- Ca4RuO6 (R-3c): TM density of states within about 0.4 eV of the Fermi energy 0.200 states/eV per atom, near-E_F spin polarization -90.81 %, largest single-site spin moment (m_max) 1.400 μB